Computed values

Q: What does DFT (r2SCAN) give for HgCdS2 (space group R-3m)?
A: The density is 7.557 g/cm³, the avg. NN distance rNN is 2.737 Å, the cell parameter a is 3.885 Å, the unit-cell edge length c is 19.02 Å and the mean interatomic distance between sulfur and its 6 nearest neighbouring atoms is 2.747 Å.

Q: What does hybrid DFT (HSE06) give for Sr2Fe2As2N (space group C2/m) (remark: doubtful: the cells may be in different spin or electronic states, so their differences needn't come from the stated change)?
A: The DOS within ~0.4 eV of EF is 0.401 states/eV per atom.

Task: estimate the DFT (r2SCAN) result for In2Ag2SeSTe2 (space group R3m) (superlattice period 1 + 1).
Answer: DOS within ~0.4 eV of EF 0.277 states/eV per atom

Q: What does SOGGA11-X give for Ca2ZrSiO6 (space group P4/mmm) (1 + 1 superlattice)?
A: The cell volume per atom is 11.7 Å³ per atom.

Task: estimate the SCAN result for davemaoite (calcium metasilicate) (space group Pm-3m).
Answer: average electron effective mass 0.38 m_e

Task: estimate the MS-B86bl result for HfZnO3 (space group R3c).
Answer: average electron effective mass 0.39 m_e

Q: What does rSCAN give for LaZrMn4 (space group F-43m) (1 + 1 superlattice)?
A: The calculated Eg is 0.00 eV.

Q: What does DFT (r2SCAN) give for ZrNiAuSi2 (space group I-4m2)?
A: The cell volume per atom is 15.3 Å³ per atom.

Task: estimate the LDA+U result for L12 Al3Tm.
Answer: DOS within ~0.4 eV of EF 1.250 states/eV per atom, spin polarization near the Fermi level -75.39 % and largest on-site spin moment 1.347 μ_B

Q: What does DFT (r2SCAN) give for In4SbAs2P (space group Cm) (superlattice period 1 + 1)?
A: The cell volume per atom is 29.4 Å³ per atom.

Task: estimate the DFT (r2SCAN) result for GaCdNiCo2CuFe2 (space group Pmm2) (superlattice period 3 + 3) (remark: doubtful: it includes the strain energy of another functional's geometry).
Answer: formation energy per atom 0.03 eV/atom

Task: estimate the DFT-PBEsol result for CdZnC2N4 (space group R-3m) (superlattice period 1 + 1).
Answer: average electron effective mass 0.69 m_e

Task: estimate the MACE-MPA-0 (machine-learned potential) result for YLuTa2N4 (space group P-3m1) (1 + 1 superlattice).
Answer: bulk modulus B0 292 GPa

Task: estimate the vdW-DF-cx result for Nb2CaSrO6 (space group P4/mmm) (superlattice period 2 + 2) (remark: doubtful: it includes the strain energy of another functional's geometry).
Answer: formation energy per atom -3.09 eV/atom

Task: estimate the PET-OMat-S (machine-learned potential) result for Rh3GdC (space group Pm-3m).
Answer: cell volume per atom 14.7 Å³ per atom

Task: estimate the DFT-PBEsol result for CeSeCl (space group P4/nmm).
Answer: cell volume per atom 23.2 Å³ per atom

Q: What does PBEsol+DMFT give for Bi2CoY (space group P4/nmm)?
A: The largest long-lived d-shell local moment in the paramagnetic state is 0.715 μ_B, the maximum short-time (τ = 0) d-shell moment is 1.523 μ_B and the mass enhancement m*/m is 2.296.

Q: What does DFT (r2SCAN) give for Ce3CaSe4 (space group Cmmm) (remark: doubtful: it includes the strain energy of another functional's geometry)?
A: The formation energy per atom is -2.05 eV/atom.

Q: What does DFT (LDA) give for MnSeS (space group P3m1) (superlattice period 1 + 1)?
A: The calculated Eg is 0.00 eV.

Task: estimate the DFT-PBEsol result for Pt2Ge2TeSe (space group P21) (superlattice period 4 + 4) (remark: doubtful).
Answer: hole effective mass (harmonic mean over directions) 0.239 m_e

Q: What does PET-OMat-S (machine-learned potential) give for SnCu4GeS2Te4 (space group Pmn21) (superlattice period 2 + 2)?
A: The shear modulus (VRH average) is 20.10 GPa, the polycrystalline Young's modulus (Hill) is 53.47 GPa, the Poisson's ratio (Voigt–Reuss–Hill average) is 0.330, the longitudinal wave velocity of the polycrystalline aggregate is 3.770 km s⁻¹, the polycrystalline transverse sound velocity is 1.897 km s⁻¹ and the ΘD (elastic) is 215.8 K.

Task: estimate the PBEsol+DMFT result for RhPtCa2Si2 (space group P-4m2) (superlattice period 1 + 1).
Answer: calculated Eg 0.00 eV

Task: estimate the DFT (r2SCAN) result for VIr2Si3 (space group R3m).
Answer: calculated Eg 0.00 eV

Task: estimate the DFT (LDA) result for IrFeHf2 (space group Fm-3m).
Answer: DOS within ~0.4 eV of EF 0.668 states/eV per atom, spin polarization near the Fermi level 25.88 %, largest on-site spin moment 0.946 μ_B, E_MAE (easy axis > 0) 0.000 meV/atom, MAE density (easy axis if positive) 0.000 MJ/m³ and orbital part of the moment on the most strongly magnetic element 0.028 μ_B

Task: estimate the DFT (r2SCAN) result for rutile-type zirconia (remark: doubtful).
Answer: average electron effective mass 0.82 m_e

Q: What does BEEF-vdW give for RuSiTe4 (space group P21/c) (superlattice period 1 + 1)?
A: The formation energy per atom is 0.01 eV/atom.

Q: What does GW (G0W0@LDA) give for rutile-type calcium bromide (space group P42/mnm)?
A: The calculated Eg is 6.74 eV.

Task: estimate the PET-OMat-S (machine-learned potential) result for GaCrVC (space group P-3m1).
Answer: cell volume per atom 11.6 Å³ per atom

Task: estimate the DFT-PBEsol result for RuTa3 (space group Cmcm).
Answer: DOS within ~0.4 eV of EF 0.571 states/eV per atom

Q: What does r2SCAN+D3(BJ) give for MnS2 (space group P63/mmc) (remark: doubtful: it relaxed to a cell whose proportions differ from the given one's by over 8%)?
A: The magnetic moment per atom is 1.00 μB per atom.

Q: What does DFT-PBEsol give for rock-salt HgTe (space group Fm-3m)?
A: The calculated Eg is 0.00 eV.
As measured, HgTe (zincblende, F-43m) has a band gap of 0.0 eV (298 K, zero-gap, direct).

Task: estimate the BLYP result for Pt3Pd3Nb2 (space group Pmmm) (superlattice period 1 + 1).
Answer: DOS within ~0.4 eV of EF 0.538 states/eV per atom